According to RPBE, the (1 1 1) facet of FeB in Cmcm, no. 63 has an E$_{ads}$(H) from RPBE of -0.185 eV, a *CO adsorption energy ΔE from RPBE of -1.22 eV and a ΔE_H* − ΔE_CO* from RPBE of 1.04 eV.
At the RPBE level, the (0 0 1) facet of Ti$_3$Ag$_2$ in I4/mmm, no. 139 (remark: relaxed again to a c axis 9% longer than its try's) shows an E$_{ads}$(H) from RPBE of 0.15 eV, a *OH adsorption energy ΔE from RPBE of 0.076 eV and a ΔE_H* − ΔE_OH* from RPBE of 0.07 eV.
At the RPBE level, the (1 0 2) facet of stannite-type Cu$_2$CdGeTe$_4$ (slab: large) (remark: relaxed again to a volume 9% larger than its try's) shows an E$_{ads}$(H) from RPBE of -0.25 eV.
According to RPBE, the (1 0 0) facet of CuZr$_4$S$_8$ in F-43m, no. 216 has an E$_{ads}$(H) from RPBE of 0.54 eV.